r2SCAN predicts that Ge$_3$Si$_3$N$_8$ (space group C2) (remark: doubtful) has a hole mass (harmonic mean over directions) of 1.446 m_e. PBEsol predicts that Pb$_2$SnMgTe$_4$ (space group R$\bar{3}$m) has a hole mass (harmonic mean over directions) of 0.120 m_e. r2SCAN gives Cs$_4$Au$_2$AsP (space group Amm2) (-0.8% uniaxial deformation along [100]) a hole mass (harmonic mean over directions) of 0.911 m_e, an energy relative to the unstrained cell of 0.132 meV/atom and a uniaxial stress, positive in tension of -0.111 GPa. LAK gives Cs$_2$In$_3$I$_2$Br$_3$ (space group C2/m) a hole mass (harmonic mean over directions) of 0.959 m_e.